Computed values

crystal, symmetry, functional, second-order elastic constant C33 [GPa], second-order elastic constant C44 [GPa], ν (Hill average), longitudinal wave speed cL in a polycrystal [km/s], vt (polycrystal) [km/s], Debye temperature from elastic constants [K]
Cu3AsTe4, I-42m, PBEsol, 76.48, 26.58, 0.353, 3.731, 1.778, 201.4